DFT results

* Al₄InAs₄Sb (I4̄m2), on the lattice of GaAl4As4Sb: DFT (r2SCAN) hole effective mass (harmonic mean over directions) 0.239 m_e, Hill-averaged shear modulus G_H 38.51 GPa, polycrystalline Young's modulus (Hill) 99.78 GPa, C11 142.1 GPa, C12 38.80 GPa
* VNiSi (Pnma), +2.4% uniaxial strain along [001]: vdW-DF3-opt1 density of electronic states g(E) within roughly 0.4 eV on either side of the Fermi level 0.766 states/eV per atom
* Al₂Ga₃Hf₃ (Pmmm): DFT (r2SCAN) θ_D^el 353.2 K
* YTeCl, 2D slab: DFT (r2SCAN) in-plane ⟨Y_2D⟩ 35.02 N/m